Computed values

Within r2SCAN, BaAg2Se2 (space group P-3m1) (on the lattice of SrAg2Se2) (remark: without LO-TO splitting) is found to have a highest phonon wavenumber at q = 0 (without LO–TO splitting) of 177 cm⁻¹.